DFT results

crystal  space group  case  functional  remark  result
Ag1 Ir1 O8 S2  C2/m, monoclinic  Ag-site Sr  HSE06  further charges may be stable  (+/0) charge transition level above the VBM 2.48 eV; (+/0) charge transition level below the CBM 1.14 eV
hexagonal boron nitride  -  Be–Al complex (Be$_{\mathrm{B}}$–Al$_{\mathrm{B}}$)  r2SCAN  -  (+/0) charge transition level above the VBM -0.12 eV; (0/-) charge transition level above the VBM 0.91 eV
As3 Sb1 Se6  P2$_1$/m, monoclinic  antisite Se on the Sb sublattice  r2SCAN+rVV10 with HSE06 band edges  -  (+/-) charge transition level above the VBM 0.19 eV; (+/-) charge transition level below the CBM 0.75 eV
magnesium tungsten nitride (Mg$_3$WN$_4$)  Pmn2$_1$, orthorhombic  W-site Nb  HSE06  -  (3+/2+) charge transition level above the VBM 0.17 eV; (3+/2+) charge transition level below the CBM 4.66 eV; (2+/0) charge transition level above the VBM 0.53 eV; (2+/0) charge transition level below the CBM 4.30 eV; (0/-) charge transition level above the VBM 0.67 eV; (0/-) charge transition level below the CBM 4.15 eV
barium lanthanum platinum oxide (BaLa$_2$PtO$_5$)  P4/mbm, tetragonal  vacancy on the O sublattice, 2b position, fractional coordinates 0, 0, 0.5  HSE06  further charges may be stable  (2+/0) charge transition level above the VBM 1.66 eV; (2+/0) charge transition level below the CBM 2.01 eV
potassium beryllium phosphate (KBePO$_4$)  Pna2$_1$, orthorhombic  O-site N, at (0.25, 0.04, 0.23), Wyckoff 4a  HSE06  -  (2+/+) charge transition level above the VBM 0.44 eV; (2+/+) charge transition level below the CBM 6.77 eV; (+/0) charge transition level above the VBM 1.21 eV; (+/0) charge transition level below the CBM 6.00 eV; (0/-) charge transition level above the VBM 3.12 eV; (0/-) charge transition level below the CBM 4.08 eV
Ca4Nb2O9  P21/c  interstitial Nb  DD-RSH-CAM  -  (2+/+) charge transition level above the VBM 5.16 eV; (2+/+) charge transition level below the CBM 1.09 eV
B3 aluminium arsenide  -  vacancy–Si complex (V$_{\mathrm{As}}$–Si$_{\mathrm{Al}}$)  HSE06  Si_Al–v_As can rearrange into a lower defect  (2+/0) charge transition level above the VBM 0.91 eV; (2+/0) charge transition level below the CBM 1.18 eV; (0/-) charge transition level above the VBM 1.58 eV; (0/-) charge transition level below the CBM 0.51 eV